Simulation summary

1. amorphous Si2N2O with 1.7 NH2, 3.4 OH and 3.4 NH per nm², O atom (in O4Ru; bonded to Ru; accepting an H bond from O) of reacted RuO4 (turned into H2NO4Ru (with NH2 from the slab, on Si)), coverage 0.85 per nm²: r2SCAN+rVV10 (remark: one small patch, and a learned potential made the glass; the surface is metastable, as it has a lower form; other products may be lower) O–Ru bond length 1.74 Å, H···acceptor distance of the hydrogen bond accepted from O 1.94 Å, vertical offset Δz from the highest non-H atom of the pre-adsorption surface 1.4 Å